KNa2Sb (Fm-3m): calculated and measured properties

Lattice constant a
- calculated, r2SCAN: 7.707 Å
- calculated, PBEsol: 7.686 Å
- measured: 7.727 Å (X-ray diffraction)

Band gap
- calculated, HISS: 1.83 eV
- calculated, r2SCAN: 1.44 eV
- calculated, PBEsol+D3(BJ): 1.11 eV
- calculated, LDA (VWN): 0.64 eV
- calculated, GW (G0W0@PBE): 1.59 eV
- calculated, SCAN: 1.35 eV
- calculated, PBEsol: 0.77 eV
- calculated, PBE: 0.66 eV
- calculated, HSE06: 1.41 eV
- calculated, WC: 0.77 eV
- calculated, MS0: 1.58 eV
- calculated, HSEsol: 1.45 eV
- calculated, LDA: 0.92 eV
- calculated, DD-RSH-CAM with spin-orbit coupling: 1.64 eV
- measured: 1.0 eV (cubic, p-type photocathode)